compound  symmetry  case  method  remark  surface energy [J/m²]
cobalt monoboride  Pnma  (211) surface plane, treated as non-magnetic  r²SCAN  -  2.78
CdPd4Si3  Pmn21  (110) surface plane  r²SCAN  -  1.04
Al3AsSe2S  Cm  (101) surface plane  r2SCAN+rVV10  -  0.72
NbTiCrO6  P3  (11-21) surface plane  r²SCAN  may be polar  1.37
Ta2ScCaO3N3  R3  (0001) surface plane  r²SCAN  -  1.65
SnIrMn  F-43m  (211) surface plane  r²SCAN  -  1.50
Zn3Ni4Mg2Sc3Li2Sb7  I-4m2  (001) surface plane, treated as non-magnetic  r²SCAN  -  0.62
tricalcium tungstate  P21/c  (011) surface plane  r2SCAN+U  perhaps lowered by a distortion  1.11
IrBO3  P6322  (10-11) surface plane  r²SCAN  -  1.67
LaBaTlSi3O9  P-1  (011) surface plane  r²SCAN  -  0.43
Sn3Ir2  P-3m1  (10-10) surface plane  r²SCAN  -  0.66
wurtsalt ZnZrN2  P3m1  (10-13) surface  r²SCAN  may be polar  1.64
Nb2CH2  Fdd2  (131) surface plane  r²SCAN  -  1.65
La3CuAs2Te2  Fdd2  (120) surface  r²SCAN  may be polar  0.82
GaPtMg2  F-43m  (311) surface plane  r²SCAN  perhaps lowered by a distortion  0.73
Ti2Zr  P6/mmm  (11-21) surface plane  r²SCAN  -  1.99